formula	space group	case	functional	remark	result
the reaction CH3CHO* → CH3CO* + H* on Si-terminated CoSi2(111)	-	-	rev-vdW-DF2	-	C–H distance in the transition state, breaking bond 1.54 Å; magnitude of the imaginary frequency at the transition state in the rigid-slab approximation 821 1/cm; q$_{Bader}$(ads) at the TS -1.21 e; ZPE difference between transition state and initial state -0.14 eV
electron-impact cracking of ReO$_{2}$Cl gas to ReOCl⁺ + O + 2e⁻	-	-	CCSD(T)//ωB97X-D3(BJ)	not checked against measurements; some of this molecule's thresholds have a large triples correction	reaction threshold energy from thermochemistry at 0 K 15.80 eV
gas-phase reaction GeCl4(PMe3) → GeCl4 + PMe3	-	-	r2SCAN-D4//PBE0-D3(BJ)	not checked against measurements	bond-breaking enthalpy at 298 K 44.2 kJ mol⁻¹
zinc-blende GaP	F-43m	B on P's site, charge -2, no free-carrier scattering, 1e20 defects/cm³	HSE06 (partly with r2SCAN force constants) + T-matrix and Boltzmann transport	the same calculation in r2SCAN missed its lab check on dopants that give free carriers; the defect's scattering is probably a little low	mean inverse phonon lifetime at 0.5 THz from defect-induced force-constant changes alone 0.00062 ns⁻¹; mean inverse phonon lifetime at 1 THz from defect-induced force-constant changes alone 0.018 ns⁻¹; mean inverse phonon lifetime at 1.5 THz from defect-induced force-constant changes alone 0.13 ns⁻¹; mean inverse phonon lifetime at 2 THz from defect-induced force-constant changes alone 1.1 ns⁻¹; mean inverse phonon lifetime at 3 THz from defect-induced force-constant changes alone 23 ns⁻¹
Ta$_{2}$AlC	P6$_{3}$/mmc	W diffusion by exchange with a vacancy, substituting for Al, as a complex with a vacant Al site	PBEsol on r2SCAN geometries	the same calculation in r2SCAN missed its lab check	diffusion activation energy at constant vacancy concentration 1.40 eV
an adlayer of NH on Al-terminated NiAl(100)	-	1.0 nm² cell	rev-vdW-DF2	not checked against measurements; the surface itself rearranges	mean formation energy per adsorbate at 6.0 per nm², against NH$_{3}$(g) and H$_{2}$(g) -1.32 eV; mean formation energy per adsorbate at 8.0 per nm², against NH$_{3}$(g) and H$_{2}$(g) -1.23 eV; mean formation energy per adsorbate at 12.1 per nm², against NH$_{3}$(g) and H$_{2}$(g) -1.13 eV
gas-phase dissociation Fe(chd)(CO)2⁻ → Fe(chd)(CO)⁻ + CO	-	chd: 1,3-cyclohexadiene	ωB97M-V//ωB97X-D3(BJ)	not checked against measurements; the double hybrid and the other functionals disagree	energy of dissociation at 0 K 1.83 eV
gaseous tris(diethylamido)aluminium (Al(NEt2)3)	-	C atom (bonded to 2 H, N and C; one of 6 alike), gas phase, single molecule	HSE06 ΔSCF on r2SCAN+rVV10 geometries	its lab check passed, but lacked some of these elements	vacuum-referenced C 1s core-level binding energy calibrated against one experimental peak 290.88 eV; C 1s XPS peak shift in binding energy, referenced to C with 4 bonded H neighbours in CH$_{4}$ vapour 0.04 eV
alpha-aluminum(III) oxide	-	C$_{\mathrm{Al}}$-Vac$_{\mathrm{O}}$ associate, C1-symmetric defect with net charge +3	RPBE at r2SCAN's lattice	-	average distance between the defect C atom and 3 neighboring O atoms 1.299 Å
F⁻ production by DEA to gas-phase SiHF$_{2}$I with SiHFI as the neutral fragment	-	-	CCSD(T)//ωB97X-D3(BJ)	not checked against measurements	reaction threshold energy from thermochemistry at 0 K 3.37 eV
OSG (SiCOH) with two methyl groups per three Si atoms (modeled as Si$_{27}$C$_{18}$O$_{45}$H$_{54}$)	-	one Kr atom, single-cell bottleneck, center-to-nearest-atom distance 1.93 Å in the pristine glass, closest approach 2.76 Å between Kr and H	PBE0-D3(BJ) on r2SCAN+rVV10 geometries	not checked against measurements; the glass is a bond-switching model	activation energy of permeability (peak of the lowest-barrier path across the glass, gas-phase reference) 0.06 eV; diffusion activation energy E$_{D}$ (maximum along the most favourable pathway through the glass, measured from the most stable site) 0.31 eV
gas-phase dissociation Zr(allyl)Cl3 → Zr(allyl)Cl2 + Cl	-	-	PBE0-D3(BJ)//ωB97X-D3(BJ)	not checked against measurements	dissociation energy at 0 K 4.36 eV
Si$_{0.25}$Ge$_{0.75}$(001)-2×1 with co-adsorbed H on surrounding sites	-	reaction Ge2H6(g) → GeH3* + GeH3* (dissociative adsorption) at the two atoms of one dimer (bare Si and bare Si), surface cell area 2.51 nm²	transition-state theory on HSE06-D3(BJ)//r2SCAN+rVV10 with a ωB97M-V cluster correction	r2SCAN+rVV10 missed its lab check on barriers; a lower path may exist; one random arrangement of the alloy	log10 r (r in s⁻¹ per free site), from the gas phase at 1 Torr and 300 °C -0.7; log10 r (r in s⁻¹ per free site), from the gas phase at 1 Torr and 400 °C -0.4; log10 r (r in s⁻¹ per free site), from the gas phase at 1 Torr and 500 °C -0.1; log k (base 10, s⁻¹) referenced to the adsorbed state, T = 300 °C 5.1; log k (base 10, s⁻¹) referenced to the adsorbed state, T = 400 °C 6.2; log k (base 10, s⁻¹) referenced to the adsorbed state, T = 500 °C 7.0
P + Ta system (two neutral atoms in free space)	-	pair energy minus the sum of the isolated-atom energies, lowest state found	scalar-relativistic r2SCAN	not checked against measurements	pair potential V(r) at r = 0.6 Å 835.2 eV; pair potential V(r) at r = 0.7 Å 490.7 eV; pair potential V(r) at r = 0.8 Å 303.8 eV
a-InGaZnO (In:Ga:Zn = 4:2:3)	-	In atom (with a share of the trapped electrons; neighbours O at 2.11, 2.18, 2.35, 2.42 and 2.43 Å; nearest metal Ga at 2.90 Å; 1.76 Å from the defect) at an O vacancy (charge 0; the missing O was bonded to 2 In and 1 Ga; nearest metals Ga at 1.6 Å, In at 1.8 Å, In at 1.9 Å, In at 3.1 Å and Ga at 3.3 Å)	r²SCAN	not checked against measurements; a learned potential made the glass; with the core hole its sign may differ	initial-state contribution to the In 1s binding energy shift from the average over In atoms in the defect-free film 0.47 eV; initial-state In 1s core-level shift (CLS) from the same atom's binding energy in the pristine structure 0.41 eV
HCO adsorbed on (0001)-oriented Ru precovered with ethylbenzene at 1.3 × 10¹⁴ molecules/cm²	-	1.59 nm² cell, PhEt: ethylbenzene	rev-vdW-DF2	this method missed its lab check on clean surfaces; an adsorbed state may be short-lived	formation energy E$_{f}$ with respect to gaseous CH$_{4}$, H$_{2}$O and H$_{2}$ 1.00 eV